Computed values

Ga1 Pd1 (space group P213)
functional: r²SCAN
average DOS within approximately ±0.2 eV of the Fermi level: 0.260 states/eV per atom

Ge1 Ti3 (space group I4/mmm)
functional: WC
average DOS within approximately ±0.2 eV of the Fermi level: 0.960 states/eV per atom
⟨vF⟩: 2.548 10⁵ m/s

Ag3 V2 Zn1 (space group P4/mmm), in the unit cell of V2Pt3Zn
functional: r2SCAN+rVV10
average DOS within approximately ±0.2 eV of the Fermi level: 0.854 states/eV per atom

CGe2Si5 (space group P3m1), +2.25% shear strain between [11-20] and [1-100]
functional: WC
average DOS within approximately ±0.2 eV of the Fermi level: 0.088 states/eV per atom

As2 B3 In1 Sb2 (space group Amm2), biaxially strained by -3% in the (001) plane
functional: PBEsol+D3(BJ)
average DOS within approximately ±0.2 eV of the Fermi level: 0.196 states/eV per atom

N5 W3 Zr2 (space group P-6m2)
functional: SCAN
average DOS within approximately ±0.2 eV of the Fermi level: 0.255 states/eV per atom

Ni3Pd (space group Pm-3m), on the lattice of Ni3Fe
functional: GGA-PBEsol
average DOS within approximately ±0.2 eV of the Fermi level: 1.496 states/eV per atom
⟨vF⟩: 2.789 10⁵ m/s
spin polarisation of the electronic states near the Fermi level: -73.14 %
maximum site-projected spin moment: 0.706 μ_B

Cu4 La1 Zn1 (space group F-43m)
functional: LDA
average DOS within approximately ±0.2 eV of the Fermi level: 0.485 states/eV per atom

Mn3 Pt1 (space group P63/mmc)
functional: WC
average DOS within approximately ±0.2 eV of the Fermi level: 0.543 states/eV per atom

Ti2WPt (space group Fm-3m), on the lattice of Ti2WCu
functional: r2SCAN+rVV10
average DOS within approximately ±0.2 eV of the Fermi level: 0.241 states/eV per atom

Cd1 Ga2 Pt2 (space group P-3m1)
functional: TM
remark: doubtful: the cell isn't fully relaxed
average DOS within approximately ±0.2 eV of the Fermi level: 0.360 states/eV per atom

BaRu2GeAs (space group I4mm)
functional: vdW-DF3-opt1
average DOS within approximately ±0.2 eV of the Fermi level: 0.458 states/eV per atom

Heusler ZrPd2In
functional: sX-LDA
average DOS within approximately ±0.2 eV of the Fermi level: 0.617 states/eV per atom
⟨vF⟩: 4.735 10⁵ m/s

Bi2 Ca1 In4 (space group C2/m)
functional: N12
average DOS within approximately ±0.2 eV of the Fermi level: 0.482 states/eV per atom

Si3 Sn2 (space group Imm2)
functional: r2SCAN+SOC
average DOS within approximately ±0.2 eV of the Fermi level: 0.048 states/eV per atom

Al1 Cu2 Sn3 (space group Fmm2), -3.6% strain along the [010] axis, no transverse cell relaxation
functional: PBEsol+D3
average DOS within approximately ±0.2 eV of the Fermi level: 0.351 states/eV per atom

Al4 As1 Se3 (space group I4/mmm), in the unit cell of Al4AsS3
functional: HSE
average DOS within approximately ±0.2 eV of the Fermi level: 0.266 states/eV per atom

TiIr2Cu (space group I4/mmm)
functional: revTPSS
average DOS within approximately ±0.2 eV of the Fermi level: 0.855 states/eV per atom
⟨vF⟩: 3.682 10⁵ m/s

Te (space group Pm-3m), P = 1.5 GPa
functional: HSE
average DOS within approximately ±0.2 eV of the Fermi level: 0.490 states/eV per atom
⟨vF⟩: 17.67 10⁵ m/s

Nb3CrC4 (space group Pm-3m), -1% biaxial strain in the (001) plane
functional: GGA-PBEsol
average DOS within approximately ±0.2 eV of the Fermi level: 0.376 states/eV per atom
spin polarisation of the electronic states near the Fermi level: 8.12 %
maximum site-projected spin moment: 1.858 μ_B
ΔE vs. the undeformed cell: 5.290 meV atom⁻¹
average in-plane stress (σxx + σyy)/2 (tensile > 0): -8.112 GPa

Ge1 Ni1 Pd1 (space group P4/nmm), +1% strain along the [001] axis, no transverse cell relaxation
functional: HSE
average DOS within approximately ±0.2 eV of the Fermi level: 0.134 states/eV per atom
ΔE vs. the undeformed cell: 1.249 meV atom⁻¹
uniaxial stress (tension positive): 2.957 GPa

BaAu2InSn (space group I-4m2)
functional: r²SCAN
average DOS within approximately ±0.2 eV of the Fermi level: 0.445 states/eV per atom
direction-averaged Drude plasma frequency: 5.019 eV
bare in-plane plasma frequency ωp,ab: 5.566 eV
bare c-axis plasma frequency ωp,c: 3.690 eV
mean ρ0 × λ over crystal directions: 15.03 10⁻¹⁶ Ω m²
product of resistivity and electron mean free path in the ab plane: 12.04 10⁻¹⁶ Ω m²

Al2 Co1 Fe1 (space group Fm-3m)
functional: HSE
average DOS within approximately ±0.2 eV of the Fermi level: 0.252 states/eV per atom
⟨vF⟩: 7.718 10⁵ m/s

CaGeO2S (space group P4mm)
functional: GGA-PBEsol
average DOS within approximately ±0.2 eV of the Fermi level: 0.129 states/eV per atom

GeSiC (space group Imm2), +3% uniaxial strain along [100], other dimensions held
functional: r²SCAN
average DOS within approximately ±0.2 eV of the Fermi level: 0.017 states/eV per atom
ΔE vs. the undeformed cell: 11.24 meV atom⁻¹
uniaxial stress (tension positive): 8.281 GPa

Ni2 Sn1 (space group P4/nmm)
functional: HSE
average DOS within approximately ±0.2 eV of the Fermi level: 0.330 states/eV per atom

Ag1 As1 La1 (space group P63/mmc)
functional: LDA
average DOS within approximately ±0.2 eV of the Fermi level: 0.880 states/eV per atom

Ni3CuN (space group Pm-3m)
functional: LAK
average DOS within approximately ±0.2 eV of the Fermi level: 0.974 states/eV per atom

TiSnS3Se (space group Pm), at 4 GPa
functional: rVV10
average DOS within approximately ±0.2 eV of the Fermi level: 0.252 states/eV per atom

Os1 Pt5 (space group Cmmm)
functional: r2SCAN+rVV10
average DOS within approximately ±0.2 eV of the Fermi level: 1.215 states/eV per atom

Cu1 O3 Sr2 (space group Immm), biaxially strained by -1% in the (010) plane
functional: r²SCAN
average DOS within approximately ±0.2 eV of the Fermi level: 0.112 states/eV per atom
ΔE vs. the undeformed cell: 1.931 meV atom⁻¹
average in-plane stress (σxx + σyy)/2 (tensile > 0): -2.176 GPa

Al7 Pt1 (space group P-1)
functional: TM
average DOS within approximately ±0.2 eV of the Fermi level: 0.330 states/eV per atom